First-principles data

LaSbTe (P4/nmm, #129), neutral lanthanum-site vacancy, 24 atoms per supercell, pure elements as reference by PET-OMat-S (machine-learned potential) -> defect formation energy 5.5 eV
2H-Si, (0001) surface, film thickness: 12.6 Å, termination: H by HSE06@PBE -> ionization energy 4.9 eV